Calculated properties

Calculations on an O vacancy near the interface of amorphous Al2O3 on ZnO(11-20) (1.7 Å into the amorphous Al2O3 from interface 1, at a site bonded to 3 Al) with r2SCAN (remark: one site in one model; shallow levels aren't counted; a nearby site is lower; a lower state of another sort isn't counted; a lower structure may be missing) yield a stable charge state q for EF anywhere in the ZnO band gap of 2 e.